| Compound | Case | Method | Remark | net Q_Bader/A of the bottom W₂N [e/nm²] | net charge per unit area of the top Mo from Bader analysis [e/nm²] |
|---|---|---|---|---|---|
| the W2N (fcc metal with ordered N in half of its octahedral holes)(001) / bcc Mo(110) junction | listed from the bottom up, matched at 3:8 surface cells, strained by up to 2%, each crystal's close-packed rows turned from the last one's by 8° | DFT (r2SCAN) | an idealized interface; a lower structure may exist | -1.1 | 1.1 |